r2SCAN+rVV10 gives Si/Ce co-substituted Hf$_{0.5}$Zr$_{0.5}$O$_{2}$ (monoclinic, P21/c) with cation fractions of 6.25% and 6.25%, respectively (σ = 0, single SQS configuration, Hf$_{14}$Zr$_{14}$Si$_{2}$Ce$_{2}$O$_{64}$) (remark: not checked against measurements; the monoclinic phase is strongly distorted) a Hill-averaged bulk modulus of 177 GPa and a G$_{VRH}$ of 82 GPa. HSE06 predicts that polar orthorhombic (Pca21) Hf$_{0.5}$Zr$_{0.5}$O$_{2}$ with Zn on 3.12% of the cation sites and W on 3.12% of the cation sites (σ = 0, single SQS configuration, Hf$_{15}$Zr$_{15}$ZnWO$_{64}$) (remark: not checked against measurements) has a Hill-averaged bulk modulus of 191 GPa and a G$_{VRH}$ of 104 GPa. LDA predicts that polar orthorhombic (Pca21) HfO$_{2}$ with Y on 9.38% of the cation sites and V on 9.38% of the cation sites (σ = 0, single SQS configuration, Hf$_{26}$Y$_{3}$V$_{3}$O$_{64}$) (remark: not checked against measurements; uncertain, as one strain is very soft) has a Hill-averaged bulk modulus of 189 GPa and a G$_{VRH}$ of 81 GPa. r2SCAN+rVV10 predicts that HfO$_{2}$ in the monoclinic P21/c phase, anion-doped with S on 6.25% of anion sites (relaxed lattice, Hf$_{32}$O$_{60}$S$_{4}$ simulation cell) (remark: not checked against measurements) has a Hill-averaged bulk modulus of 191 GPa and a G$_{VRH}$ of 99 GPa. PBEsol predicts that polar orthorhombic (Pca21) HfO2 with Mg on 3.12% of the cation sites and Nb on 6.25% of the cation sites (stress-free, one quasi-random Hf29Nb2MgO64 cell) (remark: not checked against measurements) has a Hill-averaged bulk modulus of 212 GPa and a G$_{VRH}$ of 110 GPa. LDA predicts that polar o-ZrO$_{2}$ co-doped with cation-site Y (6.25%) and anion-site Cl (3.12%) (σ = 0, single SQS configuration, Zr$_{30}$Y$_{2}$O$_{62}$Cl$_{2}$) (remark: not checked against measurements) has a Hill-averaged bulk modulus of 205 GPa and a G$_{VRH}$ of 101 GPa. r2SCAN+rVV10 predicts that tetragonal (P42/nmc) Hf$_{0.5}$Zr$_{0.5}$O$_{2}$ co-doped with 6.25 at.% Ge and 6.25 at.% Ce (cation basis) (σ = 0, single SQS configuration, Hf$_{14}$Zr$_{14}$Ge$_{2}$Ce$_{2}$O$_{64}$) (remark: not checked against measurements) has a Hill-averaged bulk modulus of 225 GPa and a G$_{VRH}$ of 59 GPa.